Computed values

formula	space group	system	method	remark	result
ordered Ta0.5Nb0.5P	Imm2	+0.5% uniaxial strain along [010]	MACE-MPA-0 (machine-learned potential)	-	strain-induced change in total energy 0.358 meV per atom; uniaxial tensile stress (negative in compression) 1.481 GPa
Zn3Cd5SSe7	R3m	-3.6% biaxial strain in the (0001) plane, other dimensions held	PET-OMat-S (machine-learned potential)	-	strain-induced change in total energy 25.81 meV per atom; ⟨σ∥⟩ (tension positive) -4.588 GPa
Al5CoMoTi	P4/mmm	+1.5% uniaxial strain along [100], other dimensions held	SevenNet-l3i5 (machine-learned potential)	-	strain-induced change in total energy 1.661 meV per atom; uniaxial tensile stress (negative in compression) 2.382 GPa
AlGa7P3As5	Cm	-1.6% biaxial strain in the (001) plane	GFN1-xTB (tight binding)	-	strain-induced change in total energy 4.005 meV per atom; ⟨σ∥⟩ (tension positive) -1.770 GPa
Sn4CuAu3	P2/m	-2.4% biaxial strain in the (010) plane, other dimensions held	PET-MAD-S 1.6 (machine-learned potential)	-	strain-induced change in total energy 15.59 meV per atom; ⟨σ∥⟩ (tension positive) -5.048 GPa
Pt2Mn3Mo3	P-6m2	+2.4% uniaxial strain along [1-100]	PET-MAD-S 1.6 (machine-learned potential)	-	strain-induced change in total energy 4.965 meV per atom; uniaxial tensile stress (negative in compression) 4.910 GPa
Cr2Mo5	Fmmm	+2% biaxial strain in the (001) plane, other dimensions held	DFT-PBEsol	doubtful	strain-induced change in total energy 20.70 meV per atom
AlN	F-43m	+2% biaxial strain in the (111) plane	PET-OMAD-S (machine-learned potential)	-	strain-induced change in total energy 11.82 meV per atom; ⟨σ∥⟩ (tension positive) 8.654 GPa